Computed values

rhombohedral Pt3Te8 (space group R-3, no. 148) / OFR2 / near-Fermi-level density of states (DOS, window half-width ≈ 0.4 eV) 0.489 states/eV per atom
Co2Ge, (100)-cut slab, film thickness ~7 Å / HISS / near-Fermi-level density of states (DOS, window half-width ≈ 0.2 eV) 0.247 states/eV per atom / spin polarisation near the Fermi level 28.84 % / largest on-site spin moment 1.889 μB